Calculated properties

r2SCAN run on amorphous In2O3, O atom (of a hydroxyl; neighbours In at 2.28 Å (which has 7 O), In at 2.35 Å (6 O), In at 2.58 Å (4 O); H at 0.967 Å; 0.97 Å from the defect) at interstitial H (charge -1; as a hydroxyl; nearest metals In at 2.6 Å, In at 2.7 Å, In at 2.7 Å, In at 2.9 Å and In at 2.9 Å) (remark: not checked against measurements; a learned potential made the glass; metals trap two of the electrons, and in HSE06 such forms are almost never as stable as charge +1; includes a lasting rearrangement of the glass; without the cell's charged background, about 0.2 eV higher per unit of positive charge; with the core hole its sign may differ) finished: initial-state O 1s core-level shift (CLS) from the mean O binding energy in the defect-free film = 0.12 eV, initial-state O 1s core-level binding energy shift relative to the same atom in the defect-free structure = 0.52 eV
r2SCAN run on amorphous gallium zinc oxide with an atomic Ga:Zn ratio of 1:2, O atom (bonded to 1 Ga and 2 Zn; 3.15 Å from the defect) at an O vacancy (charge +2; the missing O was bonded to 1 Ga and 2 Zn; nearest metals Zn at 2.0 Å, Ga at 2.0 Å, Zn at 2.2 Å, Ga at 3.2 Å and Zn at 3.2 Å) (remark: not checked against measurements; a learned potential made the glass; includes a lasting rearrangement of the glass; without the cell's charged background, about 0.2 eV higher per unit of positive charge; with the core hole its sign may differ) finished: initial-state O 1s core-level shift (CLS) from the mean O binding energy in the defect-free film = -0.18 eV, initial-state O 1s core-level binding energy shift relative to the same atom in the defect-free structure = 0.13 eV
r2SCAN run on amorphous indium gallium oxide with an atomic In:Ga ratio of 1:5, O atom (neighbours Ga at 1.87 Å (which has 4 O), Ga at 1.97 Å (4 O), In at 2.27 Å (5 O), In at 2.47 Å (6 O); 1.48 Å from the defect) at an O vacancy (charge +2; the missing O was bonded to 3 Ga; nearest metals Ga at 1.6 Å, Ga at 2.0 Å, Ga at 2.1 Å, In at 2.9 Å and Ga at 3.6 Å) (remark: not checked against measurements; a learned potential made the glass; without the cell's charged background, about 0.2 eV higher per unit of positive charge; with the core hole its sign may differ) finished: initial-state O 1s core-level shift (CLS) from the mean O binding energy in the defect-free film = 1.01 eV, initial-state O 1s core-level binding energy shift relative to the same atom in the defect-free structure = 1.53 eV
r2SCAN run on amorphous 1:3:6 indium-gallium-zinc oxide, O atom (bonded to 3 Zn; 3.39 Å from the defect) at an O vacancy holding one H (charge +1; as H on metal; the missing O was bonded to 2 Ga and 1 Zn; nearest metals Ga at 1.8 Å, Ga at 1.8 Å, Zn at 2.6 Å, Zn at 3.2 Å and Ga at 3.4 Å) (remark: not checked against measurements; a learned potential made the glass; without the cell's charged background, about 0.2 eV higher per unit of positive charge; with the core hole its sign may differ) finished: initial-state O 1s core-level shift (CLS) from the mean O binding energy in the defect-free film = -0.69 eV, initial-state O 1s core-level binding energy shift relative to the same atom in the defect-free structure = -0.04 eV
r2SCAN run on amorphous indium zinc oxide with an atomic In:Zn ratio of 1:5, O atom (bonded to 1 In and 3 Zn; 3.30 Å from the defect) at interstitial H (charge -1; as H on metal; nearest metals In at 1.8 Å, Zn at 2.7 Å, In at 2.8 Å, Zn at 2.9 Å and Zn at 2.9 Å) (remark: not checked against measurements; a learned potential made the glass; usually not the lowest form at this charge; includes a lasting rearrangement of the glass; without the cell's charged background, about 0.2 eV higher per unit of positive charge; with the core hole its sign may differ) finished: initial-state O 1s core-level shift (CLS) from the mean O binding energy in the defect-free film = 0.07 eV, initial-state O 1s core-level binding energy shift relative to the same atom in the defect-free structure = -0.04 eV
r2SCAN run on amorphous In-Ga oxide (In:Ga = 1:1), O atom (bonded to 3 In; 3.16 Å from the defect) at interstitial H (charge -1; as H on metal; nearest metals Ga at 1.7 Å, Ga at 2.0 Å, In at 3.1 Å, In at 3.1 Å and In at 3.3 Å) (remark: not checked against measurements; a learned potential made the glass; usually not the lowest form at this charge; without the cell's charged background, about 0.2 eV higher per unit of positive charge; with the core hole its sign may differ) finished: initial-state O 1s core-level shift (CLS) from the mean O binding energy in the defect-free film = -0.23 eV, initial-state O 1s core-level binding energy shift relative to the same atom in the defect-free structure = 0.07 eV
r2SCAN run on amorphous 2:3:1 indium-gallium-zinc oxide, O atom (bonded to 1 In and 2 Ga; 3.27 Å from the defect) at an O vacancy (charge 0; the missing O was bonded to 1 In and 2 Ga; nearest metals Ga at 1.5 Å, In at 1.9 Å, Ga at 2.4 Å, Ga at 3.3 Å and Ga at 3.7 Å) (remark: not checked against measurements; a learned potential made the glass; with the core hole its sign may differ) finished: initial-state O 1s core-level shift (CLS) from the mean O binding energy in the defect-free film = 0.24 eV, initial-state O 1s core-level binding energy shift relative to the same atom in the defect-free structure = -0.12 eV
r2SCAN run on amorphous 10:1:1 indium-gallium-zinc oxide, O atom (bonded to 2 In and 2 Zn; 2.45 Å from the defect) at an O vacancy holding one H (charge -1; as H on metal; the missing O was bonded to 4 In; nearest metals In at 2.0 Å, In at 2.0 Å, In at 2.5 Å, In at 2.5 Å and Zn at 3.4 Å) (remark: not checked against measurements; a learned potential made the glass; it may ionize in a larger cell; metals trap two of the electrons, and in HSE06 such forms are almost never as stable as charge +1; without the cell's charged background, about 0.2 eV higher per unit of positive charge; with the core hole its sign may differ) finished: initial-state O 1s core-level shift (CLS) from the mean O binding energy in the defect-free film = 0.20 eV, initial-state O 1s core-level binding energy shift relative to the same atom in the defect-free structure = 0.02 eV
r2SCAN run on amorphous In-Ga oxide (In:Ga = 2:1), O atom (bonded to 3 In and 1 Ga; 3.99 Å from the defect) at interstitial H (charge -1; as a hydroxyl; nearest metals In at 2.6 Å, In at 2.8 Å, In at 2.8 Å, In at 2.8 Å and Ga at 2.8 Å) (remark: not checked against measurements; a learned potential made the glass; metals trap two of the electrons, and in HSE06 such forms are almost never as stable as charge +1; includes a lasting rearrangement of the glass; without the cell's charged background, about 0.2 eV higher per unit of positive charge; with the core hole its sign may differ) finished: initial-state O 1s core-level shift (CLS) from the mean O binding energy in the defect-free film = 0.71 eV, initial-state O 1s core-level binding energy shift relative to the same atom in the defect-free structure = 0.23 eV
r2SCAN run on amorphous Ga-Zn oxide (Ga:Zn = 1:1), O atom (bonded to 1 Ga and 2 Zn; 3.11 Å from the defect) at an O vacancy holding one H (charge -1; as H on metal; the missing O was bonded to 2 Ga and 1 Zn; nearest metals Ga at 1.8 Å, Ga at 1.8 Å, Zn at 2.4 Å, Zn at 3.0 Å and Zn at 3.3 Å) (remark: not checked against measurements; a learned potential made the glass; metals trap two of the electrons; without the cell's charged background, about 0.2 eV higher per unit of positive charge; with the core hole its sign may differ) finished: initial-state O 1s core-level shift (CLS) from the mean O binding energy in the defect-free film = -0.82 eV, initial-state O 1s core-level binding energy shift relative to the same atom in the defect-free structure = -0.51 eV
r2SCAN run on amorphous indium gallium oxide with an atomic In:Ga ratio of 3:1, O atom (neighbours Ga at 1.86 Å (which has 5 O), Ga at 1.87 Å (5 O), In at 2.18 Å (5 O); 3.97 Å from the defect) at interstitial H (charge -1; as H on metal; nearest metals In at 1.8 Å, In at 1.9 Å, Ga at 2.8 Å, In at 3.1 Å and In at 3.4 Å) (remark: not checked against measurements; a learned potential made the glass; usually not the lowest form at this charge; without the cell's charged background, about 0.2 eV higher per unit of positive charge; with the core hole its sign may differ) finished: initial-state O 1s core-level shift (CLS) from the mean O binding energy in the defect-free film = -0.02 eV, initial-state O 1s core-level binding energy shift relative to the same atom in the defect-free structure = -0.57 eV
r2SCAN run on amorphous 4:2:3 indium-gallium-zinc oxide, O atom (bonded to 2 In and 1 Ga; 2.91 Å from the defect) at an O vacancy with one H 2.2 Å away (charge -1; as H on metal; the missing O was bonded to 2 In and 2 Ga; the metals nearest to the vacant site are In at 1.5 Å, Zn at 1.7 Å, In at 2.3 Å, Ga at 2.8 Å and Ga at 3.7 Å) (remark: not checked against measurements; a learned potential made the glass; metals trap two of the electrons, and in HSE06 such forms are almost never as stable as charge +1; without the cell's charged background, about 0.2 eV higher per unit of positive charge; with the core hole its sign may differ) finished: initial-state O 1s core-level shift (CLS) from the mean O binding energy in the defect-free film = -0.29 eV, initial-state O 1s core-level binding energy shift relative to the same atom in the defect-free structure = 0.15 eV